Calculated properties

When a N atom occupying a C lattice site (site 2 of 2) in W4C3 (space group I4/mmm, No. 139) (1 out of 15) is calculated with DFT (PBEsol), the density of states within about 0.4 eV of the Fermi level is 0.397 states/eV per atom.
When BaFe2Al9 (space group P6/mmm) is calculated with r2SCAN-L, the density of states within about 0.4 eV of the Fermi level is 0.591 states/eV per atom.
We ran HSE06 hybrid DFT on Ti2TaCo7Pt2 (space group P2/m) and found that its density of states within about 0.4 eV of the Fermi level is 0.353 states/eV per atom.
When a neutral N interstitial in Sc6Au5Ga (space group C2/m) (36-atom cell) is calculated with DFT (PBEsol), the density of states within about 0.4 eV of the Fermi level is 0.737 states/eV per atom.
When TaNb3W5 (space group Imm2, No. 44) is calculated with r2SCAN+D3(BJ)-ATM, the density of states within about 0.4 eV of the Fermi level is 0.622 states/eV per atom and the energy of mixing from Nb4W5 and Ta4W5 in the I4/mmm structure is 0.595 meV/atom.
We ran DFT-LDA on Sr2Rh5Sb4 (space group Fmmm, No. 69) and found that its density of states within about 0.4 eV of the Fermi level is 0.577 states/eV per atom.
We ran r2SCAN meta-GGA on Nb2SiC (space group P63/mmc, No. 194) and found that its density of states within about 0.4 eV of the Fermi level is 0.345 states/eV per atom.
We ran r2SCAN+D3(BJ) on a neutral Zn antisite on the Al site (13-fold site) in RhZn2Al6 (space group P31m, No. 157) (27-site supercell) and found that its density of states within about 0.4 eV of the Fermi level is 0.334 states/eV per atom.
We ran r2SCAN meta-GGA on Zn3Al (space group P4/mmm, No. 123) and found that its density of states within about 0.4 eV of the Fermi level is 0.294 states/eV per atom.
When Ta3WSe8 (space group Cm, No. 8) is calculated with r2SCAN meta-GGA, the density of states within about 0.4 eV of the Fermi level is 0.418 states/eV per atom.
We ran HISS on Ta4V2C3 (space group P3m1, No. 156) and found that its density of states within about 0.4 eV of the Fermi level is 0.276 states/eV per atom.
We ran BEEF-vdW on Pd3In (space group Pm-3m, No. 221) and found that its density of states within about 0.4 eV of the Fermi level is 0.739 states/eV per atom.
When LaY4 (space group R-3m, No. 166) is calculated with r2SCAN meta-GGA, the density of states within about 0.4 eV of the Fermi level is 1.536 states/eV per atom.
We ran HISS on a neutral Al antisite on the Sc site in YSc2Al (space group P4/mmm, No. 123) (32-site supercell) and found that its density of states within about 0.4 eV of the Fermi level is 0.874 states/eV per atom.
When Ti10TaNb (space group C2/m, No. 12) is calculated with vdW-DF2, the density of states within about 0.4 eV of the Fermi level is 1.712 states/eV per atom and the energy of mixing from Ti5Ta and Ti5Nb in the Cmmm structure is 0.291 meV/atom.
We ran DFT (PBEsol) on Lu substituting for Pd in δ-Pd2Al3 (space group P-3m1) (1 in 12) and found that its density of states within about 0.4 eV of the Fermi level is 0.249 states/eV per atom.
When Ba3Zn4Ge2 (space group C2/m, No. 12) is calculated with r2SCAN+SOC, the density of states within about 0.4 eV of the Fermi level is 0.535 states/eV per atom.
We ran BEEF-vdW on an In atom occupying a Pd lattice site in Ta2PdS6 (space group C2/m, No. 12) (1 out of 5) and found that its density of states within about 0.4 eV of the Fermi level is 0.122 states/eV per atom.
We ran r2SCAN+rVV10 on a neutral Nb antisite on the Pd site in NbFe4Pd (space group F-43m, No. 216) (24-site supercell) and found that its density of states within about 0.4 eV of the Fermi level is 0.812 states/eV per atom, its spin polarisation near the Fermi level is -26.06 %, its net spin moment of the cell is 33.02 μB and its largest spin moment on one atom is 2.485 μB.
We ran r2SCAN meta-GGA on a neutral N self-interstitial in Hf3GaN (space group Cmcm, No. 63) (30-site supercell) and found that its density of states within about 0.4 eV of the Fermi level is 0.421 states/eV per atom.
When an In atom occupying a Sn lattice site in SrCaNi4Sn2 (space group P-6m2, No. 187) (1 out of 8) is calculated with BEEF-vdW, the density of states within about 0.4 eV of the Fermi level is 0.661 states/eV per atom.
When a Ga atom occupying a Ta lattice site in L12 TaCo3 (1 out of 8) is calculated with mBEEF, the density of states within about 0.4 eV of the Fermi level is 0.735 states/eV per atom.
We ran HSE06 hybrid DFT on a neutral Pd antisite on the Hf site (6-fold site) in Hf3Pt2PdZnIn2 (space group Cm, No. 8) (27-site supercell) (remark: doubtful: a label or description may not fit the structure that was computed) and found that its density of states within about 0.4 eV of the Fermi level is 0.394 states/eV per atom.
We ran r2SCAN meta-GGA on a P atom occupying a S lattice site (4-fold site) in V3S4 (trivanadium tetrasulfide) (space group P63/m, No. 176) (1 out of 16) and found that its density of states within about 0.4 eV of the Fermi level is 0.537 states/eV per atom.
We ran DFT-LDA on a neutral Mn antisite on the Pt site (5-fold site) in Ba2MnPt3Sn4 (space group P-4m2, No. 115) (30-site supercell) and found that its density of states within about 0.4 eV of the Fermi level is 0.586 states/eV per atom, its spin polarisation near the Fermi level is -8.97 %, its net spin moment of the cell is 14.38 μB and its largest spin moment on one atom is 3.814 μB.
We ran r2SCAN+rVV10 on Sc2Ni9Ga (space group P4/mmm, No. 123) and found that its density of states within about 0.4 eV of the Fermi level is 0.610 states/eV per atom, its spin polarisation near the Fermi level is -54.24 % and its largest spin moment on one atom is 0.419 μB.
When a P atom occupying a Se lattice site (site 1 of 7) in W3ReSe7Te (space group Pm, No. 6) (14.3% P doping) is calculated with HSE06+D3(BJ) (remark: doubtful: the average over energy may be far from the value at the Fermi level itself, and can even change the other way), the density of states within about 0.4 eV of the Fermi level is 0.031 states/eV per atom.
We ran DFT (PBEsol) on CrCo7Rh (space group Imm2, No. 44) (remark: doubtful) and found that its density of states within about 0.4 eV of the Fermi level is 1.321 states/eV per atom, its spin polarisation near the Fermi level is -36.19 %, its largest spin moment on one atom is 1.607 μB and its energy of mixing from CrRh8 and CrCo8 in the I4/mmm structure is 16.30 meV/atom.
When a K atom occupying a Sr lattice site in Sr2CaPt7Si2 (space group C2/m, No. 12) (1 out of 6) is calculated with HSE12, the density of states within about 0.4 eV of the Fermi level is 0.248 states/eV per atom.
When MgZn5Sc3As6 (space group R3, No. 146) is calculated with HISS, the density of states within about 0.4 eV of the Fermi level is 0.345 states/eV per atom.
We ran r2SCAN+rVV10 on a Mn atom occupying a Si lattice site in beta-zirconium monosilicide (1 out of 12) and found that its density of states within about 0.4 eV of the Fermi level is 0.393 states/eV per atom, its spin polarisation near the Fermi level is 0.99 %, its net spin moment of the cell is 3.708 μB and its largest spin moment on one atom is 3.440 μB.
We ran v2-sregTM on Ni3N (space group P6322) and found that its density of states within about 0.4 eV of the Fermi level is 0.699 states/eV per atom.